Computed values

DFT-HSE06 gives In3GaSb3As (Pm) an energy relative to the composition-weighted average of In3GaAs4 and In3GaSb4 in their Amm2 forms of 13.27 meV per atom.
DFT (LDA) predicts that ordered In0.75Ga0.25Sb0.25As0.75 (Pm) (remark: doubtful: the cell and its end members may not have kept one structure) has an energy relative to the composition-weighted average of In3GaAs4 and In3GaSb4 in their Amm2 forms of 11.10 meV per atom.